Al₃Co₄Ti (I4/mmm, No. 139) by r2SCAN meta-GGA (remark: metallic, and in good metals electrons carry most of the heat) => K/G 1.43, longitudinal sound velocity 7.29 km/s, transverse sound velocity 4.38 km/s, vm 4.85 km/s, Debye temperature TD 633 K, minimum lattice contribution to the thermal conductivity 1.7 W/m-K
In₅Rh (Pmma, No. 51) by r2SCAN meta-GGA (remark: metallic, and in good metals electrons carry most of the heat) => K/G 2.84, longitudinal sound velocity 3.48 km/s, transverse sound velocity 1.71 km/s, vm 1.92 km/s, Debye temperature TD 202 K, minimum lattice contribution to the thermal conductivity 0.48 W/m-K
TiCr₂Se₄ (C2/m, No. 12) by r2SCAN meta-GGA => K/G 1.66, longitudinal sound velocity 4.91 km/s, transverse sound velocity 2.84 km/s, vm 3.15 km/s, Debye temperature TD 344 K, minimum lattice contribution to the thermal conductivity 0.79 W/m-K
MgBaSiS₄ (P2₁/m, No. 11) by r2SCAN meta-GGA => K/G 1.77, longitudinal sound velocity 4.49 km/s, transverse sound velocity 2.55 km/s, vm 2.83 km/s, Debye temperature TD 293 K, minimum lattice contribution to the thermal conductivity 0.64 W/m-K
C₅H₈N₂O (P1̄, No. 2) by r2SCAN+rVV10 => K/G 1.49, longitudinal sound velocity 4.40 km/s, transverse sound velocity 2.61 km/s, vm 2.89 km/s, Debye temperature TD 421 K, minimum lattice contribution to the thermal conductivity 1.3 W/m-K
La₂CaSr₃Te₆ (C2/m, No. 12) by r2SCAN+rVV10 (remark: metallic, and in good metals electrons carry most of the heat) => K/G 1.73, longitudinal sound velocity 3.84 km/s, transverse sound velocity 2.20 km/s, vm 2.44 km/s, Debye temperature TD 222 K, minimum lattice contribution to the thermal conductivity 0.43 W/m-K
C₁₂H₉Cl₂N₅OZn₂ (C2/c, No. 15) by r2SCAN+rVV10 => K/G 2.70, longitudinal sound velocity 4.01 km/s, transverse sound velocity 1.99 km/s, vm 2.24 km/s, Debye temperature TD 296 K, minimum lattice contribution to the thermal conductivity 0.88 W/m-K
AuYSrSe₃ (P2₁/m, No. 11) by r2SCAN+rVV10 => K/G 2.32, longitudinal sound velocity 3.51 km/s, transverse sound velocity 1.84 km/s, vm 2.05 km/s, Debye temperature TD 208 K, minimum lattice contribution to the thermal conductivity 0.46 W/m-K
AlGa₅Mn₆ (Cmmm, No. 65) by r2SCAN meta-GGA (remark: metallic, and in good metals electrons carry most of the heat) => K/G 1.46, longitudinal sound velocity 5.27 km/s, transverse sound velocity 3.15 km/s, vm 3.49 km/s, Debye temperature TD 430 K, minimum lattice contribution to the thermal conductivity 1.1 W/m-K
KSnSb (P63mc) by r2SCAN+rVV10 => K/G 1.61, longitudinal sound velocity 3.31 km/s, transverse sound velocity 1.93 km/s, vm 2.14 km/s, Debye temperature TD 193 K, minimum lattice contribution to the thermal conductivity 0.37 W/m-K
beta-Cu₂As₂O₇ by r2SCAN meta-GGA => K/G 2.15, longitudinal sound velocity 5.39 km/s, transverse sound velocity 2.89 km/s, vm 3.22 km/s, Debye temperature TD 415 K, minimum lattice contribution to the thermal conductivity 1.2 W/m-K
β-Cu₂P₂O₇ by r2SCAN meta-GGA => K/G 2.09, longitudinal sound velocity 6.42 km/s, transverse sound velocity 3.47 km/s, vm 3.87 km/s, Debye temperature TD 517 K, minimum lattice contribution to the thermal conductivity 1.5 W/m-K